Simulation summary

[r²SCAN] amorphous In-Ga mixed oxide with a molar In-to-Ga ratio of 1:5, O atom (neighbours Ga at 1.84 Å (which has 4 O), Ga at 1.88 Å (5 O), In at 2.09 Å (4 O); 2.92 Å from the defect) at an O vacancy with one H 3.9 Å away (charge 0; as H on metal; the missing O was bonded to 1 In and 2 Ga; the metals nearest to the vacant site are Ga at 1.8 Å, In at 1.8 Å, Ga at 2.3 Å, In at 3.3 Å and Ga at 3.5 Å) (remark: not checked against measurements; a learned potential made the glass; this form is never the stable one in HSE06): contact hyperfine parameter for O-17 = -52.8 MHz, smallest-magnitude ¹⁷O A-tensor principal component = -40.9 MHz, ¹⁷O HFC tensor principal value of intermediate magnitude = -41.1 MHz, principal ¹⁷O HFCC (largest in magnitude) = -76.3 MHz
[PBEsol ΔSCF on r2SCAN+rVV10 geometries] adsorbate-free Mo(110), N atom (bonded to 2 C and Si, and to Mo of the surface) of intact adsorbed SiH2(NMe2)2, surface coverage 0.89 nm⁻² (remark: its lab check passed, but had no case like this): N 1s binding energy (referenced to the Fermi level, calibrated to one measured line) = 399.02 eV